1. ZrTiSiGe (Pm): PW91 density of states within about 0.4 eV of the Fermi energy 0.411 states/eV per atom
2. Ti4CN (I-4m2): GGA-PBEsol E$_f$ -1.1 eV/atom